Computed values

Q: What does r2SCAN+rVV10 give for the etch step CH2F2(g) → CH2F (on 1 Al and 1 O) + F (on 1 Al) (CH2F2 breaking its C-F bond) on clean amorphous Al₂O₃ surface (1.11 nm² cell) (remark: one patch of a glass that a learned potential made; charges from the smooth valence density)?
A: The Bader charge QB (reacting O, TS) is -1.50 e, the Bader charge QB (reacting Al, TS) is 2.49 e, the Bader charge QB (reacting C, TS) is 0.73 e and the Bader charge QB (reacting F, TS) is -0.79 e.

Task: estimate the r2SCAN+rVV10 result for the etch step (*O)3SiF + H(g) → (*O)2SiHF + *O• (H• breaking the Si-O back bond, from the Si side) on amorphous SiO2 with 4.1 F per nm² (at a site where one Si atom starts bonded to F at 1.56, O at 1.61, O at 1.62, O at 1.63 Å, 1.45 nm² cell) (remark: one patch of a glass that a learned potential made; one site of one small amorphous model; the surface is metastable, as it has a lower form).
Answer: Bader charge of the reacting O atom in the activated complex -1.21 e, Bader charge of the reacting Si atom in the activated complex 3.27 e and Bader charge of the reacting H atom in the activated complex -0.58 e